{"compound": "yttrium cobalt silicide Y2Co3Si", "space_group": "No. 194", "method": "r2SCAN", "electrons per atom (filled shells, Y 4d)": 2.3, "band centre from the Fermi level (filled shells, Y 4d) [eV]": -2.54, "electrons per atom (filled shells, Co 3d)": 7.8, "band centre from the Fermi level (filled shells, Co 3d) [eV]": -2.48, "electrons per atom (filled shells, Si 3p)": 3.3, "band centre from the Fermi level (filled shells, Si 3p) [eV]": -3.25}